Calculated properties

Ta2Zn3O8 (C2/c), copper atom occupying a zinc lattice site (site 2 of 2), on 1 of 6 sublattice sites
functional: r2SCAN meta-GGA
net spin magnetic moment per cell: 1 μ_B
maximum site-projected spin moment: 0.691 μ_B

6H-TiBaO3, silver atom occupying a titanium lattice site (site 1 of 2), on 1 of 6 sublattice sites
functional: r2SCAN meta-GGA
net spin magnetic moment per cell: 1 μ_B
maximum site-projected spin moment: 0.393 μ_B

ilmenite SnCdO3 (R-3), chromium atom occupying a tin lattice site, on 1 of 8 sublattice sites
functional: optB88-vdW+U
net spin magnetic moment per cell: 2.001 μ_B
maximum site-projected spin moment: 2.341 μ_B

V2InYO8 (I-4m2), tin atom occupying a vanadium lattice site (site 2 of 2), on 1 of 6 sublattice sites
functional: r2SCAN meta-GGA
net spin magnetic moment per cell: 1 μ_B
maximum site-projected spin moment: 0.140 μ_B

wolframite-type VInO4, iron atom occupying an indium lattice site, on 1 of 4 sublattice sites
functional: GGA-PBEsol
net spin magnetic moment per cell: 5 μ_B
maximum site-projected spin moment: 3.685 μ_B

seligmannite (PbCuAsS3), chlorine atom occupying a sulfur lattice site (site 3 of 4), on 1 of 12 sublattice sites
functional: r²SCAN+rVV10
net spin magnetic moment per cell: 1 μ_B
maximum site-projected spin moment: 0.306 μ_B

Al2Ga3InAs6 (P1), neutral arsenic interstitial, 24-site supercell
functional: rSCAN
remark: doubtful
net spin magnetic moment per cell: 0.107 μ_B
maximum site-projected spin moment: 0.017 μ_B

scheelite-type CaMoO4 (I41/a), Ru substituting for Mo, 1 in 4
functional: r2SCAN meta-GGA
net spin magnetic moment per cell: 2 μ_B
maximum site-projected spin moment: 1.116 μ_B

GaAl5N4P2 (P3m1), neutral Al vacancy (site 1 of 5), 36-atom cell
functional: GGA-PBEsol
net spin magnetic moment per cell: 1 μ_B
maximum site-projected spin moment: 0.213 μ_B

AgRhGeS4 (Imma), P substituting for S (next to 1 Ag, 1 Ge and 2 Rh), 1 in 16
functional: GGA-PBEsol
remark: doubtful
net spin magnetic moment per cell: 0.444 μ_B
maximum site-projected spin moment: 0.070 μ_B

Ge2Si (P31m), neutral vacant germanium site (next to 4 Ge), 36-site supercell
functional: HSE06 hybrid DFT
remark: doubtful
net spin magnetic moment per cell: 0.000 μ_B

ZrO2 (Pca21), Y substituting for Zr, 1 in 8
functional: r2SCAN meta-GGA
net spin magnetic moment per cell: 1 μ_B
maximum site-projected spin moment: 0.413 μ_B

CrPS4 (C2/m), germanium atom occupying a phosphorus lattice site, on 1 of 6 sublattice sites
functional: r²SCAN+rVV10
net spin magnetic moment per cell: 17 μ_B
maximum site-projected spin moment: 2.832 μ_B

Ca4IrO6 (R-3c), Al substituting for Ir, 1 in 4
functional: r²SCAN+rVV10
net spin magnetic moment per cell: 4 μ_B
maximum site-projected spin moment: 0.715 μ_B

Mg2SiO4 (P-3m1), platinum atom occupying a magnesium lattice site (site 2 of 2), Pt doping level: 12.5%
functional: r2SCAN meta-GGA
net spin magnetic moment per cell: 2 μ_B
maximum site-projected spin moment: 1.301 μ_B

MnCa2SbO6 (C2/m), neutral antisite manganese on the calcium sublattice, 40-site supercell
functional: DFT-LDA
remark: not the ground state
net spin magnetic moment per cell: 21 μ_B
maximum site-projected spin moment: 4.798 μ_B

Hg3Te2Cl2 (I2_13), arsenic atom occupying a tellurium lattice site, on 1 of 8 sublattice sites
functional: rev-vdW-DF2
net spin magnetic moment per cell: 0.998 μ_B
maximum site-projected spin moment: 0.222 μ_B

Ca2SnO4 (Pbam), Rh substituting for Sn, 1 in 4
functional: GGA-PBEsol
net spin magnetic moment per cell: 1 μ_B
maximum site-projected spin moment: 0.555 μ_B

ordered Ga2.5Al0.5N2P (R3), neutral vacant phosphorus site (next to 1 Al and 3 Ga), 24-site supercell
functional: r²SCAN+D3(BJ)-ATM
remark: doubtful
net spin magnetic moment per cell: 0.440 μ_B
maximum site-projected spin moment: 0.036 μ_B

Co2AsO4Cl (P2_1/m), germanium atom occupying an arsenic lattice site, on 1 of 4 sublattice sites
functional: vdW-DF-cx
net spin magnetic moment per cell: 25 μ_B
maximum site-projected spin moment: 2.634 μ_B

Ga5InAsSb5 (P3m1), neutral vacant antimony site (site 5 of 5), 36-site supercell
functional: SCAN
remark: doubtful: the moment doesn't fit the electron count, so bands are partly filled on this k-mesh
net spin magnetic moment per cell: 0.532 μ_B
maximum site-projected spin moment: 0.051 μ_B

Zn2Si3O8 (C2/m), gallium atom occupying a zinc lattice site, on 1 of 6 sublattice sites
functional: GGA-PBEsol
net spin magnetic moment per cell: 0.926 μ_B
maximum site-projected spin moment: 0.133 μ_B

MnVRb2F6 (Fm-3m), zirconium atom occupying a vanadium lattice site, on 1 of 4 sublattice sites
functional: r2SCAN meta-GGA
net spin magnetic moment per cell: 9.006 μ_B
maximum site-projected spin moment: 4.593 μ_B

argyrodite Li6PO5Cl, neutral vacant lithium site, 52-site supercell
functional: r²SCAN+D3(BJ)
net spin magnetic moment per cell: 1 μ_B
maximum site-projected spin moment: 0.800 μ_B